Simulation summary

* amorphous In-Ga oxide (In:Ga = 1:2), O atom (bonded to 1 In and 2 Ga; 2.68 Å from the defect) at an O vacancy (charge 0; the missing O was bonded to 3 Ga; nearest metals Ga at 1.5 Å, Ga at 1.6 Å, Ga at 2.6 Å, In at 3.1 Å and Ga at 3.4 Å): HSE06 on r²SCAN geometries (remark: such values missed their lab check; a learned potential made the glass) quadrupole coupling C_Q of ¹⁷O 5.59 MHz
* ZrSiO4 in I41/amd, Ga on Si's site: hybrid DFT (HSE06) (remark: not checked against measurements) emission width at 300 K (electron capture at charge 0) 0.72 eV